First-principles data

RuAsSe (P2_1/c, No. 14) by optB88-vdW → calculated smallest direct gap 0.932 eV
Mg4SnTe5 (Immm, No. 71) by HSE06 → calculated smallest direct gap 1.420 eV
ordered Cd0.8Mg0.2Se0.2Te0.8 (R3m, No. 160) by HSE12s → calculated smallest direct gap 1.450 eV
SrAl2Se4 (Cccm) by HSE12 → calculated smallest direct gap 4.404 eV